Calculated properties

formula & space group & system & functional & remark & highest Γ-point phonon frequency [cm⁻¹] \\
\hline
Zr3Ag & Pm-3m & -1% isotropic strain within the (001) plane & EAM (force field) & without LO-TO splitting & 201 \\
rock-salt LaN & Fm-3m & +3% biaxial strain in the (001) plane & GGA-PBEsol & without LO-TO splitting & 96 \\